{"compound": "free-standing (101) slab of tetragonal (P42/nmc) Hf0.5Zr0.5O2 with 5 cation layers", "system": "orientation referred to a 3.6 × 3.6 × 5.2 Å cell, alternate Hf and Zr planes, 1 replacements of 3 O by 2 N on each surface per 45 Å² cell", "method": "one-shot HSE06 on r²SCAN+rVV10 orbitals and geometries", "remark": "not checked against measurements; it may have no barrier to the lower form; only metastable; the k-mesh can miss a band edge", "electron affinity E_ea of the termination with the higher vacuum energy [eV]": 2.12, "EA (lower-vacuum-level face) [eV]": 1.76}
{"compound": "chd* → cyclo[CH2CHCHCHCHCH]* + H* on Rh(111) with 7.9 CO nm⁻² preadsorbed", "system": "1.01 nm² cell, chd: 1,3-cyclohexadiene", "method": "RPBE//rev-vdW-DF2", "remark": "any barrier to entering the layer is left out", "TS energy vs. gas-phase reactant [eV]": 1.31}